bare (10-10) surface of wurtzite ZnO, recoil ejection of Zn from the surface, kicked atom Zn (3 Zn-O bonds to the surface, height 0.34 Å below the highest atom), launched at 25° to the outward surface normal, azimuth random among open directions, cell area 1.34 nm², 0 K; RPBE on r2SCAN geometries (remark: not checked against measurements); frozen-atom removal energy (to take neutral Zn far away with every atom frozen) 4.79 eV
bare monoclinic WO3(001), recoil ejection of O from the surface, kick along the outward normal to the O atom, which has 1 O-W bond to the surface and is outermost, 1.08 nm² cell at 0 K; HSE06 on r2SCAN geometries (remark: not checked against measurements); frozen-atom removal energy (to take neutral O far away with every atom frozen) 7.54 eV
hydroxylated monoclinic HfO2(001), with 7.6 bridging OH per nm², then modified (OH replaced by F: 5.7 per nm²), recoil ejection of Hf from the surface, kick along the outward normal to the Hf atom, which has 4 Hf-O and 2 Hf-F bonds to the surface and lies 1.16 Å below the highest atom, 1.06 nm² cell at 0 K; r2SCAN+rVV10 on r2SCAN geometries (remark: not checked against measurements); frozen-atom removal energy (to take neutral Hf far away with every atom frozen) 25.73 eV
O/Al(111) at a coverage of 4.8 atoms/nm², recoil ejection of Al from the surface, surface-normal outward recoil, Al with 8 Al-Al / 2 Al-O bonds to the surface, 0.70 Å below the topmost atom, lateral cell 0.83 nm², 0 K; PBEsol on r2SCAN geometries (remark: the same calculation in r2SCAN missed its lab check on differences between elements' cohesive energies); frozen-atom removal energy (to take neutral Al far away with every atom frozen) 6.24 eV